DFT results

the gas-phase reaction TiF4 + HCOOH → Ti(HCOO)F3 + HF was studied in ωB97X-D3(BJ), where its newly formed Ti–O bond distance in product 1 equals 2.01 angstrom, its MBO(Ti–O) for the new bond in the first product equals 1.11, its q_Hirshfeld(Ti) in product 1 equals 0.75 e, its interatomic distance R(H-F) of the newly created bond in the second product equals 0.93 angstrom and its Mayer bond order between the newly bonded H and F atoms in the second product equals 0.97.
A surface Al atom (bonded to 3 O, and to F of the adsorbate; 0.5 Å above the adsorbate-free surface's top heavy atom; one of 2 alike) beside reacted WF6 (split into F4W (on Al and O) and 2 × F (on Al)) on pristine α-Al2O3(0001) (surface coverage 0.73 nm⁻²) was studied in HSE06 ΔSCF on r2SCAN+rVV10 geometries (remark: its lab check passed, but had no case like this; its calibration, in a metal, may not carry over; other products may be lower), where its Al 2p3/2 XPS peak position on a binding-energy scale zeroed at the adsorbate-free surface's vacuum level and calibrated with one measured line equals 78.45 eV.